DFT results

compound	space group	theory	a-axis length [angstrom]	cell parameter along the b axis [angstrom]	c [angstrom]	lattice angle β [degrees]
WAl4	Cm, monoclinic	DFT-r2SCAN	5.242	17.690	5.201	99.76